Crystal & Case & Functional & Remark & ¹⁷O quadrupolar coupling constant C_Q [MHz] \\
\hline
amorphous InGaZnO$_4$ quenched at 270 K/ps & O atom (bonded to 2 In and 2 Ga at 1.99 to 2.16 Å), defect-free, quenched sample 3 & r2SCAN with semicore states & such values missed their lab check; a learned potential made the glass & 3.19 \\